{"compound": "dried amorphous SiO2, with strained, exposed Si and 1.4 free OH per nm²", "system": "O atom (bonded to O and Si of the surface) of adsorbed atomic O, coverage 0.69 per nm²", "method": "r²SCAN ΔSCF on r²SCAN+rVV10 geometries", "remark": "not checked against measurements; one small patch, and a learned potential made the glass; the surface is metastable, as it has a lower form; a bond of the surface opens; less sure, as electrons probably drifted into a level that the hole pulls down", "oxygen 1s core-electron binding energy shift (ΔCEBE) from O bonded to 2 H in gaseous H2O [eV]": -0.49, "final-state contribution to the O 1s core-level shift relative to O bonded to 2 H in gas-phase H2O [eV]": -2.82}
{"compound": "the gas-phase ion-pair formation e⁻ + SiCpCl2 → SiCl2⁻ + Cp⁺ + e⁻", "method": "ωB97M-V//ωB97X-D3(BJ)", "remark": "not checked against measurements", "thermochemical threshold at 0 K [eV]": 8.35}
{"compound": "ordered Ge0.25Si0.75", "space_group": "#115", "system": "Pd_Si, an ordered alloy, on the 1c site with 4 Si neighbours at a mean 2.36 Å", "method": "r2SCAN meta-GGA", "d_min(Pd–Si), q = +2 [angstrom]": 2.37, "Pd displacement from the ideal lattice site, charge state +2 [angstrom]": 0.11, "d_min(Pd–Si), q = +1 [angstrom]": 2.36, "Pd displacement from the ideal lattice site, charge state +1 [angstrom]": 0.06, "d_min(Pd–Si), q = 0 [angstrom]": 2.32, "Pd displacement from the ideal lattice site, charge state 0 [angstrom]": 0.23}
{"compound": "unsupported 3-cation-layer (110) slab cleaved from ferroelectric o-ZrO2 (Pca21)", "system": "polar axis c, bare", "method": "one-shot HSE06 on r²SCAN+rVV10 orbitals and geometries", "remark": "not checked against measurements; the film left that phase as it relaxed, and what it became depends on the search", "slab energy in excess of the bulk crystal divided by the total area of both surfaces [J m⁻²]": 1.428, "energy with respect to the bulk monoclinic (P21/c) phase [meV per cation]": 1166.6}